Simulation summary

Crystal	Space group	System	Method	Result
cubic Cr₃Sn	Pm-3n, cubic	using the Mo₃Sn cell parameters	r²SCAN	avg. NN distance r_NN 2.624 Å; average nearest-neighbor distance at the 14-coordinate Cr site 2.963 Å
Cu6V2S4TeSe3	Cm	+1% biaxial strain in the (001) plane, other dimensions held	r²SCAN	avg. NN distance r_NN 2.283 Å; shortest Se nearest-neighbour distance 2.337 Å; maximum first-shell Se–neighbour separation r_max 2.446 Å
hexagonal MnRuGe	P6₃/mmc, hexagonal	using the MnCoGe cell parameters	GGA-PBEsol	avg. NN distance r_NN 2.385 Å; average nearest-neighbor distance at the 11-coordinate Ru site 2.530 Å
tetragonal Mn₂Cu₉Sb	P4/mmm, tetragonal	using the Mn₂Ni₉Sb cell parameters	GGA-PBEsol	avg. NN distance r_NN 2.476 Å; average nearest-neighbor distance at the 12-coordinate Cu site 2.523 Å